With HSE06 hybrid DFT, we obtain for AuPtIrTi (space group Pmmm, No. 47) a calculated band gap of 0.00 eV.
With TASK, we obtain for ScSr$_2$SbO$_6$ (space group I4/m, No. 87) (ε$_{biax}$ = +1.6% in the (110) plane) a calculated band gap of 4.70 eV.